DFT results

SiO2 on Si3N4, N atom (bonded to 1 H at 1.03 Å and 3 Si at 1.81 to 2.06 Å; 4.8 Å from the defect's centre; 3.2 Å into the amorphous Si3N4 from the interface) at an N vacancy (charge +1; 5.8 Å into the amorphous Si3N4 from the interface) in a stack by r²SCAN ΔSCF on HSE06 geometries (remark: atoms' shifts narrowly missed their lab check; one small model of the interface; atoms move off their sites) → N 1s binding energy shift with respect to the same atom without the defect 2.09 eV
OH-terminated α-cristobalite SiO2(101) bearing 4.9 single Si–OH groups per square nanometer, N atom (in C4H12N2Si; bonded to 2 C and Si; accepting an H bond from O) of the adsorbed product of the step O-SiH(NMe2)2* + H → O-Si(NMe2)2* + H2 (earlier: SiH(NMe2)3 binds at O-H and loses NMe2 as HNMe2), surface coverage 0.61 nm⁻² by PBEsol ΔSCF on r²SCAN+rVV10 geometries (remark: not checked against measurements; the product may have lower forms) → EB(N 1s) − EB(N 1s, N bonded to 2 C and Si in gas-phase SiH(NMe2)3) 0.65 eV